{"formula": "Cs2NaAsBr6", "sg": "Fm-3m", "case": "neutral H interstitial, 30-atom cell, from the pure elements", "xc": "PET-OMat-S (machine-learned potential)", "formation energy E_f [eV]": 1.21}